Calculated properties

With r2SCAN, we obtain for Re on W's site in amorphous WSi2 (mean over sites) (remark: a learned potential made the glass) a Bader charge of Re of -0.66 e, a Bader volume of Re of 17.7 Å³, a magnetic moment of Re of 0 μB and a distance from Re to its nearest atom of 2.44 Å.